Within r2SCAN+rVV10, a free-standing (-101) slab of monoclinic (P21/c) ZrO2 with 8 cation layers (NH3 coverage of 3 per 35 Å² on each side) (remark: not checked against measurements; some molecules are loosely bound and turn easily; sensitive to the arrangement of H) is found to have an average Bader charge of 3-fold cation-coordinated oxygen at the higher-vacuum-level surface of -1.32 e, an average bond distance d_avg on the higher-vacuum-level face for OH coordinated by 1 cation of 2.05 Å and a mean QTAIM charge of OH bonded to 1 cation at the surface with the higher vacuum energy level of -0.71 e.
an unsupported w-GaN(10-10) film (P6_3mc, 6 cation layers) (2×1 surface unit cell, area 33 Å², H2O adsorbed on both sides, 3 on each) was studied in r2SCAN+rVV10 (remark: not checked against measurements), where its average Bader charge of surface O_3c equals -1.31 e, its average bond length of surface OH bonded to 1 metal atom equals 1.81 Å and its average Bader charge of surface OH bonded to 1 cation equals -0.66 e.
Within r2SCAN+rVV10, a free-standing (112) film of 8 cation layers cut from tetragonal (P42/nmc) Hf0.5Zr0.5O2 (indexed on a 3.6 × 3.6 × 5.2 Å cell, Hf and Zr in alternate planes, with 3 NH3 taken up on each face per 37 Å² cell) (remark: not checked against measurements; it may have no barrier to the lower form; only metastable) is found to have an average Bader charge of surface O_3c of -1.31 e, a mean metal–ligand bond length of surface OH species attached to 2 metal centres of 2.20 Å and an average net charge from Bader analysis of surface OH attached to 2 metal centers of -0.74 e.